Q: What does DFT (PBEsol) give for ScAgCu₂F₈ in #82 (+3.6% biaxial strain in the (001) plane, other dimensions held)?
A: The largest spin moment on one atom is 0.681 μB, the energy relative to the unstrained cell is 23.51 meV/atom and the mean in-plane stress, positive in tension is 7.949 GPa.

Q: What does hybrid DFT (HSE06) give for BaIn₂ in #74?
A: The bulk modulus is 34 GPa.

Q: What does PET-OMAD-S (machine-learned potential) give for NaZn₂AlSe₄ in #1?
A: The shear modulus (Hill average) is 13.59 GPa, the Young's modulus (Hill average) is 36.74 GPa, the highest zone-centre vibration of the computed cell is 397.4 cm⁻¹, the energy relative to the I-42m order is 22.50 meV/atom, the Poisson's ratio (Hill average) is 0.351 and the longitudinal speed of sound in a polycrystal is 3.736 km/s.

Q: What does MACE-MPA-0 (machine-learned potential) give for CoPdNi in #44 (-0.8% biaxial strain in the (001) plane)?
A: The energy relative to the unstrained cell is 1.532 meV/atom and the mean in-plane stress, positive in tension is -2.423 GPa.

Q: What does DFT (r2SCAN) give for BaRuO₄ in #88 (remark: not the ground state)?
A: The formation energy is -1.85 eV per atom.

Q: What does rev-vdW-DF2 give for Ti2Ta2Se7Te in Pm?
A: The calculated band gap is 0.00 eV.

Q: What does LAK give for YPd₆Sb in #123 (+2.4% uniaxial strain along [001])?
A: The density of states within about 0.2 eV of the Fermi level is 0.460 states/eV per atom.

Q: What does PET-OMat-S+D3(BJ) (machine-learned potential) give for C₁₀H₁₀Cl₂CdN₆O₂ in #2 (+1.2% biaxial strain in the (001) plane)?
A: The volume is 10.9 Å³ per atom.

Q: What does MS-PBEl give for Ti₃RuCoCu in #139 (I4/mmm order with 100% unlike pairs)?
A: The net magnetic moment is 0.10 μB per atom.

Task: estimate the MACE-MPA-0 (machine-learned potential) result for Al₅P₂Sb₃ in #44.
Answer: shear modulus (Hill average) 30.34 GPa, Young's modulus (Hill average) 78.96 GPa, Poisson's ratio (Hill average) 0.301, Vickers hardness (empirical estimate) 4.582 GPa, longitudinal speed of sound in a polycrystal 5.418 km/s and transverse speed of sound in a polycrystal 2.890 km/s

Q: What does DFT (r2SCAN) give for MgLuCu₂ in #225?
A: The formation energy is -0.19 eV per atom.

Task: estimate the hybrid DFT (HSE06) result for AuPF₆ in #15.
Answer: calculated band gap 4.23 eV

Task: estimate the DFT (r2SCAN) result for HfIr₂VO₈ in #21.
Answer: volume 12.2 Å³ per atom

Q: What does hybrid DFT (HSE06) give for Sr₂La₂ZnW₂O₁₂ in #148 (on the lattice of Ba2La2ZnW2O12)?
A: The calculated band gap is 4.73 eV.

Q: What does hybrid DFT (HSE06) give for Si₂GeC₃ in #8 (+1.6% biaxial strain in the (100) plane)?
A: The calculated band gap is 2.57 eV.

Task: estimate the DFT (PBEsol) result for Ni₄AsN₇ in #146.
Answer: volume 9.1 Å³ per atom

Q: What does DFT (PBEsol) give for NaBrF₂ in #166?
A: The lowest optical phonon at the zone centre (negative if imaginary) is 133.9 cm⁻¹, the mean electronic relative permittivity is 2.443 and the long-wavelength refractive index (mean over directions) is 1.563.

Task: estimate the optB86b-vdW result for Pd₂Pt₄Ge₃ in #38 (-1% uniaxial strain along [010]).
Answer: density of states within about 0.2 eV of the Fermi level 0.237 states/eV per atom

Q: What does HSE06+D3 give for AsOFCl2 in P21/c?
A: The calculated smallest direct gap is 5.067 eV.

Task: estimate the PET-OMAD-S (machine-learned potential) result for Sc4IrCu2Zn in R-3m.
Answer: elastic constant C44 38.75 GPa, Poisson's ratio (Hill average) 0.306, longitudinal speed of sound in a polycrystal 4.832 km/s, transverse speed of sound in a polycrystal 2.556 km/s and elastic Debye temperature 332.1 K

Task: estimate the hybrid DFT (HSE06) result for Ag₂HgSiSe₄ in #31.
Answer: onset of strong absorption (10 per μm) 2.519 eV, reflectance at 589 nm 25.17 %, refractive index at 589 nm 2.981, extinction coefficient at 589 nm 0.295, refractive index at 193 nm 2.237 and extinction coefficient at 193 nm 1.551

Q: What does DFT (PBEsol) give for LuLiSn₂ in #129?
A: The lowest optical phonon at the zone centre (negative if imaginary) is 48.72 cm⁻¹.

Q: What does hybrid DFT (HSE06) give for Ta₃WS₆ in #146 (+2.4% uniaxial strain along [11-20], other dimensions held)?
A: The calculated band gap is 0.00 eV.

Task: estimate the DFT (r2SCAN) result for TiPd₃ in #59 (-1.5% biaxial strain in the (001) plane) (remark: doubtful: the average over energy may be far from the value at the Fermi level itself, and can even change the other way).
Answer: density of states within about 0.2 eV of the Fermi level 0.463 states/eV per atom

Q: What does DFT (r2SCAN) give for NiIn5 in I4/mcm (+1.5% biaxial strain in the (001) plane)?
A: The density of states within about 0.4 eV of the Fermi level is 0.322 states/eV per atom, the energy relative to the unstrained cell is 2.153 meV/atom and the mean in-plane stress, positive in tension is 1.167 GPa.

Q: What does PET-OMat-S (machine-learned potential) give for ZnSnHg4S2Se4 in Cm?
A: The bulk modulus is 37 GPa.

Task: estimate the rVV10 result for C₄H₅N₃O₂ in #1.
Answer: hole mass (harmonic mean over directions) 1.536 m_e

Q: What does DFT (r2SCAN) give for SnCd₂HgS₄ in #121?
A: The onset of strong absorption (10 per μm) is 1.686 eV, the reflectance at 589 nm is 16.46 %, the refractive index at 589 nm is 1.972, the extinction coefficient at 589 nm is 0.781, the refractive index at 193 nm is 1.920 and the extinction coefficient at 193 nm is 1.720.

Q: What does hybrid DFT (HSE06) give for LiCuAg3Zn4 in Imm2 (+1% biaxial strain in the (010) plane)?
A: The density of states within about 0.2 eV of the Fermi level is 0.230 states/eV per atom, the energy relative to the unstrained cell is 1.437 meV/atom and the mean in-plane stress, positive in tension is 1.564 GPa.

Task: estimate the hybrid DFT (HSE06) result for Na2LaYS4 in I-4m2.
Answer: density 3.491 g/cm³, mean distance to the nearest neighbour 2.785 Å, lattice constant a 5.655 Å, lattice constant c 11.96 Å and mean distance from the Na site to its 6 nearest neighbours 2.953 Å

Q: What does DFT (r2SCAN) give for SrRuO3 in Imma (+2% biaxial strain in the (010) plane) (remark: doubtful)?
A: The energy relative to the unstrained cell is 10.83 meV/atom.

Q: What does DFT (PBEsol) give for CoInNi4 in Pm?
A: The density of states within about 0.2 eV of the Fermi level is 1.257 states/eV per atom, the spin polarisation near the Fermi level is -63.43 % and the largest spin moment on one atom is 1.601 μB.